DFT results

At the HSE06 level, the (001) surface of MgBi2 [C2/m] (8.6 Å film) shows an electron work function of 4.19 eV.

According to GAM, the ZrNbGa(100) surface [No. 129] (9.6 Å thin film) has an electron work function of 3.53 eV.

At the PBEsol level, the IrNi(10-10) surface [No. 166] (3.8 Å thin film) shows an electron work function of 5.19 eV.

At the r2SCAN+SOC level, the AgCu₅(110) surface [No. 123] (5.6 Å thin film) shows an electron work function of 4.60 eV.

At the vdW-DF3-opt1 level, the (0001) surface of Mn (manganese metal) [No. 194] (5.9 Å thin film) shows an electron work function of 5.32 eV. Experimentally, Mn (bcc) has a work function of 4.1 eV.

According to PBEsol, the YCuZn(10-10) surface [No. 189] (6.1 Å thin film) has an electron work function of 3.08 eV.

At the r2SCAN level, the (010) surface of Cu2SbTe3 [Cc] (14.7 Å film) shows an electron work function of 5.02 eV.

According to r2SCAN, a (001) film of MnNi2 (about 11 Å thick ({100} on the underlying cubic axes), with Pd for the outermost Mn) (remark: doubtful) has an electron work function of 4.96 eV.

According to HSE06, the Hf₃ZrBi₂P₂(11-20) surface [No. 156] (9.5 Å thin film) has an electron work function of 4.15 eV.

According to PBEsol, the BaPt₄Al₄(101) surface [No. 87] (8.2 Å thin film) has an electron work function of 4.25 eV.

According to LDA, the Fe₃PtNi₂(100) surface [No. 65] (5.4 Å thin film) has an electron work function of 4.86 eV.

According to r2SCAN+D3(BJ), the Sc₃Hf₂NbN₆(010) surface [No. 12] (14.1 Å thin film) has an electron work function of 2.85 eV.